Simulation summary

| formula | case | functional | remark | ⁶⁷Zn C_Q [MHz] |
|---|---|---|---|---|
| a-InGaZnO₄ (low density, 4.75 g/cc) | Zn atom (bonded to 3 O; to 4 O without the defect; 3.85 Å from the defect) at an O vacancy (charge 0; the missing O was bonded to 1 In and 3 Zn; nearest metals Zn at 1.6 Å, In at 1.6 Å, Zn at 2.3 Å, Zn at 3.0 Å and Zn at 3.1 Å) | HSE06 on r²SCAN geometries | such values missed their lab check; a learned potential made the glass; includes a lasting rearrangement of the glass | 62.1 |